Calculated properties

AlInBAs3 in P3m1, ordering with P3m1 symmetry, 50% of pairs unlike by PET-MAD-S 1.6 (machine-learned potential) => shear modulus (Hill average) 42.08 GPa, Young's modulus (Hill average) 106.0 GPa, elastic constant C11 125.7 GPa, elastic constant C12 42.45 GPa, elastic constant C13 39.77 GPa, elastic constant C33 170.2 GPa
LiSr2AgO4 in P4/mmm by WC => mean electron effective mass 0.99 m_e
SnBa6O8 in Fm-3m by LDA => calculated smallest direct gap 1.347 eV
ordered AlSb0.6As0.4 in C2 by HSE06 => calculated band gap 1.81 eV